ordered TiSi₀.₇₅Ge₀.₂₅ (space group Fmmm), Ge-site Al (Al(Ge)), 1 in 4 | DFT-PBEsol | electronic DOS in a window of about ±0.4 eV centered on the Fermi energy: 0.604 states/eV per atom
Y₂C, (112̄0)-cut slab, about 7 Å thick, with Sc for the outermost Y | hybrid DFT (HSE06) (remark: doubtful: this k-mesh is coarse for a metal) | work function Φ: 2.79 eV
Cu₂MnSn (space group Cmcm), (001) surface, 8.6 Å film | DFT (r2SCAN) (remark: doubtful) | spin polarization around the Fermi energy: -22.15 %
MgCdAl3InS8 (space group R3m) | WC (remark: doubtful: it includes the strain energy of another functional's geometry) | mixing enthalpy with respect to F4̄3m MgCdIn₄S₈ and F4̄3m MgCdAl₄S₈: 9.608 meV/atom